Simulation summary

formula  symmetry  system  method  remark  result
C<sub>3</sub>KO<sub>3</sub>  Fddd, #70  -  r²SCAN  -  highest longitudinal-optic (LO) polar mode frequency 1636 cm-1
γ-InSe  R3m  electrons  PBEsol on HSE06 bands+SOC  The mobility isn't shown to be converged with the carriers' mesh of wavevectors  effective density of states (300 K) 0.11 ×10¹⁹ per cm³; modelled thermoelectric power at 1 × 10¹⁸ carriers/cm³ and 300 K -210 μV K⁻¹; modeled maximum power factor at 300 K 9.0 μW/(cm K²); high-frequency relative permittivity 7.10; static relative permittivity 9.6; high-energy cut-off of the phonon spectrum 28 meV
CrSO<sub>4</sub>·3H<sub>2</sub>O  Cc, #9  -  r2SCAN+U  -  max. phonon frequency 3607 cm-1; highest Γ-point LO phonon wavenumber 3607 cm-1; mean vibrational frequency 951 cm-1; Θ<sub>D</sub> from the first moment of the phonon DOS 1825 K; width of the largest phonon bandgap 1458 cm-1; zero-point vibrational energy (ZPVE) 176.9 meV/atom
molybdenum ferrite (Fe<sub>2</sub>MoO<sub>4</sub>)  C2/m, #12  at T = 300 K  r2SCAN+U  -  upper cut-off frequency enclosing 50% of the integrated spectral thermal conductivity κ(ω) for 100 nm grains 98 cm-1; upper cut-off frequency enclosing 90% of the integrated spectral thermal conductivity κ(ω) for 100 nm grains 202 cm-1